{"formula": "aqueous oxidation of the Si-H bond of Si(OSiH3)3-H (a cluster model of silicon's native oxide) by peracetic acid", "case": "3 additional explicit water molecules, 1 M etchant, stepwise oxidation", "xc": "LC-ωPBE-D3(BJ)/SMD//B3LYP-D4", "remark": "this method missed its lab check; the change with temperature is unreliable", "log10 of the Eyring rate constant per bond (s⁻¹) at 80 °C and 1 M etchant": -7.7}
{"formula": "aqueous cleavage of the Si-H bond of Si(AsH2)(SiH3)(OH)-H (a cluster model of silicon with arsenic) by HF", "case": "plus 3 explicit H2O, etchant conc. 1 M, proceeding associatively", "xc": "B3LYP-D4/C-PCM", "remark": "this method missed its lab check", "free energy difference at 25 °C between the two points that fix the ωB97M-V barrier (upper minus lower) [kJ mol⁻¹]": 74.5}